Simulation summary

PET-OMat-S+D3(BJ) (machine-learned potential) gives S3 Se5 Sn4 in Cm, no. 8 (-0.5% axial strain in the [100] direction) a volume of 24.9 Å³/atom.
EAM (force field) predicts that Co9 Mo1 Ta2 in R3m, no. 160 has an elastic constant C44 of 52.92 GPa, a Poisson's ratio (Hill average) of 0.370, a longitudinal speed of sound in a polycrystal of 4.900 km/s, a transverse speed of sound in a polycrystal of 2.226 km/s and an elastic Debye temperature of 324.5 K.
GFN1-xTB (tight binding) gives Ge1 N8 Si5 in Pm, no. 6 (+1.5% isotropic strain within the (001) plane) an energy relative to the unstrained cell of 5.113 meV/atom and a mean in-plane stress, positive in tension of 4.662 GPa.
PBEsol gives La2 O6 Pb1 Sn1 in R-3, no. 148 a formation energy of -2.47 eV/atom.
PBEsol gives NaLiNb2O6 in R3 (+1.5% shear strain between [0001] and [11-20]) a mean distance to the nearest neighbour of 1.953 Å, a shortest distance from O to its first shell of neighbours of 1.873 Å and a longest distance from O to its first shell of neighbours of 2.302 Å.
MACE-MPA-0 (machine-learned potential) predicts that MnCoPdNi in Pmm2 (-3% biaxial strain in the (001) plane, other dimensions held) has an energy relative to the unstrained cell of 31.04 meV/atom and a mean in-plane stress, positive in tension of -13.54 GPa.
PBE+U gives Cr1 F5 Hg2 O1 in P31, no. 144 a formation energy of -2.00 eV/atom.
SevenNet-l3i5 (machine-learned potential) gives Ge1 Si3 in Fmm2, no. 42 (-0.5% axial strain in the [001] direction) a volume of 22.3 Å³/atom.